Simulation summary

a-In–Ga–Zn–O with cation ratio In:Ga:Zn = 4:1:1, In atom (bonded to 5 O; 3.27 Å from the defect) at an O vacancy holding one H (charge +1; as H on metal; the missing O was bonded to 2 In and 1 Ga; nearest metals Ga at 1.7 Å, In at 2.4 Å, In at 2.6 Å, In at 3.3 Å and In at 3.6 Å) by r2SCAN (remark: such values missed their lab check, which had only other elements; a learned potential made the glass) => ¹¹⁵In quadrupole coupling C_Q (eQV_zz/h) -187 MHz, quadrupolar asymmetry 0.45
a-In–Ga–Zn–O with cation ratio In:Ga:Zn = 10:1:1, In atom (neighbours O at 2.05, 2.07, 2.09, 2.18 and 2.42 Å; nearest metal In at 3.17 Å; 3.77 Å from the defect) at interstitial H (charge +1; as a hydroxyl; nearest metals In at 2.8 Å, Zn at 2.8 Å, In at 2.9 Å, Ga at 3.4 Å and In at 3.7 Å) by r2SCAN (remark: such values missed their lab check, which had only other elements; a learned potential made the glass; includes a lasting rearrangement of the glass) => ¹¹⁵In quadrupole coupling C_Q (eQV_zz/h) -154 MHz, quadrupolar asymmetry 0.88
amorphous indium-gallium oxide (2:1 In:Ga), In atom (bonded to 6 O at 2.11 to 2.38 Å), pristine, quenched model 7 by r2SCAN (remark: such values missed their lab check, which had only other elements; a learned potential made the glass) => ¹¹⁵In quadrupole coupling C_Q (eQV_zz/h) 276 MHz, quadrupolar asymmetry 0.20
amorphous In-Zn oxide (In:Zn = 5:1), In atom (bonded to 5 O; 3.74 Å from the defect) at interstitial H (charge -1; as a hydroxyl; nearest metals Zn at 2.5 Å, In at 2.7 Å, In at 2.9 Å, In at 2.9 Å and In at 3.1 Å) by r2SCAN (remark: such values missed their lab check, which had only other elements; a learned potential made the glass; it may ionize in a larger cell; metals trap two of the electrons, and in HSE06 such forms are almost never as stable as charge +1; includes a lasting rearrangement of the glass) => ¹¹⁵In quadrupole coupling C_Q (eQV_zz/h) 232 MHz, quadrupolar asymmetry 0.66